Calculated properties

Hf4Ca5O13 (Cmc21)
functional: HSE06 on r2SCAN+rVV10 geometries
computed band gap: 6.22 eV

polar Pca2₁ phase of HfO2 with 12.5 cat.% Gd and F on 6.25% of anion sites, stress-free, one quasi-random Hf28Gd4O60F4 cell
functional: HSE06
remark: not checked against measurements; 4f levels left out
computed band gap (counting any defect levels): 6.05 eV

lanthanum-doped HfO2, antipolar orthorhombic phase (Pbca), 6.25% of cation sites doped, 1.56% of oxygen sites vacant as compensation, clamped to the polar phase's (111) plane at +3% biaxial strain, in its own lowest orientation, one quasi-random Hf30La2O63 cell
functional: HSE06 on r2SCAN+rVV10 geometries
remark: not checked against measurements
computed band gap (counting any defect levels): 5.76 eV

AlN:Mg,Si (8.33 and 8.33 cat%, respectively), layered hexagonal structure with the layers fixed flat, clamped to the wurtzite phase's (0001) plane at 0% biaxial strain, one quasi-random Al40Mg4Si4N48 cell
functional: HSE06 on r2SCAN+rVV10 geometries
remark: this method missed its lab check
computed band gap (counting any defect levels): 4.57 eV

monoclinic HfO2:(N,H) (P21/c, N on 1.56% and H on 1.56% of anion sites), stress-free, Hf32O62NH cell
functional: HSE06 on r2SCAN+rVV10 geometries
remark: not checked against measurements
computed band gap (counting any defect levels): 5.38 eV

monoclinic (P21/c) ZrO2 with Y on 12.5% and Si on 6.25% of cation sites and compensating vacancies on 3.12% of O sites, stress-free, one quasi-random Zr26Y4Si2O62 cell
functional: HSE06
remark: not checked against measurements; the monoclinic phase is strongly distorted
computed band gap (counting any defect levels): 5.48 eV

calcium- and zirconium-codoped wurtzite GaN, with 8.33% and 8.33% of cation sites occupied, respectively, (0001) film at -2% biaxial strain, one quasi-random Ga40Ca4Zr4N48 cell, uniform polarization reversal through the layered hexagonal structure
functional: HSE06 on r2SCAN+rVV10 geometries
computed band gap (at the transition state): 2.74 eV

polar orthorhombic (Pca21) ZrO2 with Mg on 6.25% of the cation sites and Ta on 12.5% of the cation sites, stress-free, one quasi-random Zr26Ta4Mg2O64 cell
functional: HSE06 on r2SCAN+rVV10 geometries
remark: not checked against measurements
computed band gap (counting any defect levels): 5.01 eV

Pb-doped Sr4Ti3O10 (Ruddlesden-Popper phase, 4 Sr replaced per 2 formula units), lowest arrangement found, stress-free, space group P1
functional: r2SCAN+rVV10
remark: not checked against measurements; its symmetry isn't settled
computed band gap: 2.29 eV

Sr,W-codoped polar orthorhombic HfO2 (Pca2₁) with 3.12% Sr and 3.12% W on the cation sites, stress-free, one quasi-random Hf30SrWO64 cell, uniform polarization reversal with the polar and spacer layers swapping roles
functional: HSE06 on r2SCAN+rVV10 geometries
remark: another path to the same state is lower
computed band gap (at the transition state): 4.38 eV

polar Pca2₁ phase of Hf0.5Zr0.5O2 with 12.5 cat.% Tm and compensating vacancies on 3.12% of O sites, stress-free, one quasi-random Hf14Zr14Tm4O62 cell
functional: HSE06
remark: not checked against measurements; 4f levels left out
computed band gap (counting any defect levels): 5.37 eV

Mg,W-codoped polar orthorhombic Hf0.5Zr0.5O2 (Pca2₁) with 3.12% Mg and 3.12% W on the cation sites, stress-free, one quasi-random Hf15Zr15MgWO64 cell, uniform polarization reversal with the polar and spacer layers swapping roles
functional: HSE06 on r2SCAN+rVV10 geometries
remark: another path to the same state is lower
computed band gap (at the transition state): 4.41 eV

perovskite BaZrO3 with 1 La for Ba and 1 Na for Ba in 8 formula units, lowest arrangement found, stress-free, space group P-4m2
functional: DD-PBE0 on r2SCAN+rVV10 geometries
remark: not checked against measurements
computed band gap: 5.29 eV

GaN:Ca,Ge (25 and 25 cat%, respectively), layered hexagonal structure with the layers fixed flat, stress-free, one quasi-random Ga24Ca12Ge12N48 cell
functional: HSE06 on r2SCAN+rVV10 geometries
remark: this method missed its lab check
computed band gap (counting any defect levels): 1.61 eV

polar orthorhombic (Pca21) Hf0.5Zr0.5O2 with N on 3.12% of the anion sites and F on 3.12% of the anion sites, stress-free, one quasi-random Hf16Zr16O60N2F2 cell
functional: r2SCAN+rVV10
remark: not checked against measurements
computed band gap (counting any defect levels): 4.27 eV

perovskite CaTiO3 with 2 Bi for Ca and 2 Sc for Ti in 8 formula units, one quasi-random cell, stress-free, space group P1
functional: DD-PBE0 on r2SCAN+rVV10 geometries
remark: not checked against measurements
computed band gap: 3.45 eV

Mg,Nb-codoped polar orthorhombic Hf0.5Zr0.5O2 (Pca2₁) with 6.25% Mg and 12.5% Nb on the cation sites, stress-free, one quasi-random Hf13Zr13Nb4Mg2O64 cell, lowest unconstrained path found for polarization reversal in 32 formula units
functional: HSE06 on r2SCAN+rVV10 geometries
computed band gap (at the transition state): 4.56 eV

Mg+Hf co-substituted rocksalt Al0.75Sc0.25N (cation-site fractions: 8.33% Mg, 8.33% Hf), stress-free, one quasi-random Al28Sc12Hf4Mg4N48 cell
functional: PBEsol
remark: the same calculation in HSE06 missed its lab check
computed band gap (counting any defect levels): 1.14 eV

polar orthorhombic (Pca21) Hf0.5Zr0.5O2 with Ba on 3.12% of the cation sites and compensating vacancies on 1.56% of the O sites, (001) film at -1% biaxial strain, one quasi-random Zr16Hf15BaO63 cell, uniform polarization reversal with the polar and spacer layers swapping roles
functional: HSE06 on r2SCAN+rVV10 geometries
computed band gap (at the transition state): 5.45 eV

zinc- and titanium-codoped wurtzite AlN, with 16.7% and 16.7% of cation sites occupied, respectively, (0001) film at -3% biaxial strain, one quasi-random Al32Zn8Ti8N48 cell, lowest unconstrained path found for polarization reversal in 48 formula units
functional: HSE06 on r2SCAN+rVV10 geometries
computed band gap (at the transition state): 2.31 eV

lithium and tantalum co-doped zinc blende AlN, 12.5 at.% Li and 12.5 at.% Ta on the cation sublattice, stress-free, one quasi-random Al36Li6Ta6N48 cell
functional: HSE06 on r2SCAN+rVV10 geometries
remark: this method missed its lab check
computed band gap (counting any defect levels): 1.69 eV

antipolar orthorhombic (Pbca) HfO2 with Y on 6.25% of the cation sites and Ta on 6.25% of the cation sites, clamped to the polar phase's (001) plane at 0% biaxial strain, in its own lowest orientation, one quasi-random Hf28Y2Ta2O64 cell
functional: r2SCAN
remark: not checked against measurements
computed band gap (counting any defect levels): 4.25 eV

bilayer of ZrSSe (Se-Zr-S from the bottom) on ZrSSe (S-Zr-Se from the bottom) in AbC AbC stacking, sites lettered from the bottom, anions in capitals
functional: HSE06 on r2SCAN+rVV10 geometries
remark: not checked against measurements
computed band gap: 1.41 eV

(Na, Ta) co-substituted perovskite CaTiO3 (4 Na on Ca sites and 4 Ta on Ti sites per 8 formula units), one quasi-random cell, stress-free, space group P1
functional: DD-PBE0 on r2SCAN+rVV10 geometries
remark: not checked against measurements
computed band gap: 4.19 eV

Cd-substituted ZnO in the layered hexagonal phase, kept flat, with Cd at 8.33% cation-site occupancy, clamped to the wurtzite phase's (0001) plane at 0% biaxial strain, one quasi-random Zn44Cd4O48 cell
functional: LDA
remark: the same calculation in HSE06 missed its lab check
computed band gap (counting any defect levels): 0.92 eV

bilayer of WSiGeN4 (N-Si-N-W-N-Ge-N from the bottom) on WSiGeN4 (N-Ge-N-W-N-Si-N from the bottom) in AbBcBbA CbBaBbC stacking, sites lettered from the bottom, anions in capitals
functional: rev-vdW-DF2
remark: not checked against measurements
computed band gap: 1.65 eV

(Na, Ta) co-substituted perovskite SrTiO3 (2 Na on Sr sites and 2 Ta on Ti sites per 8 formula units), one quasi-random cell, stress-free, space group Cm
functional: HSE06 on r2SCAN+rVV10 geometries
remark: not checked against measurements
computed band gap: 3.65 eV

rutile TiO2 supercell (12 formula units) with 2 Zn and 4 Ta substituting for Ti atoms, lowest arrangement found, stress-free, space group Cmmm
functional: r2SCAN+rVV10
remark: not checked against measurements
computed band gap: 2.59 eV

sodium- and yttrium-codoped wurtzite ZnO, with 8.33% and 8.33% of cation sites occupied, respectively, stress-free, one quasi-random Zn40Na4Y4O48 cell, lowest unconstrained path found for polarization reversal in 48 formula units
functional: HSE06 on r2SCAN+rVV10 geometries
computed band gap (at the transition state): 2.67 eV

(Al, W):Hf0.5Zr0.5O2, antipolar orthorhombic Pbca, Al/(all cations) = 6.25%, W/(all cations) = 3.12%, stress-free, one quasi-random Zr15Hf14Al2WO64 cell
functional: LDA
remark: not checked against measurements
computed band gap (counting any defect levels): 2.64 eV

Sc/V co-doped tetragonal HfO2 (P42/nmc) with 6.25% Sc and 6.25% V on the cation sites, stress-free, one quasi-random Hf28Sc2V2O64 cell
functional: HSE06 on r2SCAN+rVV10 geometries
remark: not checked against measurements; the tetragonal cell is distorted, and is tetragonal only on average
computed band gap (counting any defect levels): 3.87 eV

a bilayer of GaSe-type Ga2SSe (S-Ga-Ga-Se from the bottom) in AbbA CaaC stacking, sites lettered from the bottom, anions in capitals
functional: rev-vdW-DF2
remark: not checked against measurements
computed band gap: 1.58 eV